Q: What does r2SCAN+U give for tetragonal BaNpO4Rb (space group I4mm)?
A: The average volume per atom is 18.8 A^3/atom.

Q: What does DFT-r2SCAN give for cubic FeHfSbTc (space group F-43m)?
A: The average volume per atom is 15.7 A^3/atom.

Q: What does r2SCAN+rVV10 give for orthorhombic Rb2Se2Te (space group Imm2)?
A: The average volume per atom is 33.1 A^3/atom.

Task: estimate the DFT-r2SCAN result for orthorhombic Al5La2Ni3 (space group Cmc21).
Answer: average volume per atom 17.9 A^3/atom

Q: What does DFT-r2SCAN give for tetragonal PtY5Zn4 (space group P4/mmm)?
A: The average volume per atom is 22.3 A^3/atom.

Task: estimate the DFT-r2SCAN result for orthorhombic LaNaO7P2 (space group Pnma).
Answer: average volume per atom 13.3 A^3/atom

Q: What does DFT-r2SCAN give for trigonal Rh2Se3 (space group P-31c)?
A: The average volume per atom is 19.8 A^3/atom.

Q: What does DFT-r2SCAN give for cubic CoHfMoTi (space group F-43m)?
A: The average volume per atom is 15.5 A^3/atom.

Q: What does DFT-r2SCAN give for trigonal Co2Se3 (space group P-31c)?
A: The average volume per atom is 17.3 A^3/atom.

Task: estimate the r2SCAN+rVV10 result for Y4AuTe2S (space group P2/m).
Answer: average volume per atom 26.3 A^3/atom

Q: What does DFT-r2SCAN give for tetragonal Al2CuLaPd (space group P4/nmm)?
A: The average volume per atom is 19.1 A^3/atom.

Task: estimate the DFT-r2SCAN result for Ti2Rh2Zn (space group Immm).
Answer: average volume per atom 15.4 A^3/atom

Task: estimate the r2SCAN+rVV10 result for orthorhombic BaCuSScTe2 (space group Cmcm).
Answer: average volume per atom 26.0 A^3/atom

Task: estimate the r2SCAN+rVV10 result for triclinic BrH12N7P2 (space group P-1).
Answer: average volume per atom 9.7 A^3/atom

Task: estimate the r2SCAN+U result for Ca2PuRuO6 (space group P21/c).
Answer: average volume per atom 12.9 A^3/atom

Q: What does r2SCAN+rVV10 give for monoclinic AcCI (space group C2/m)?
A: The average volume per atom is 30.9 A^3/atom.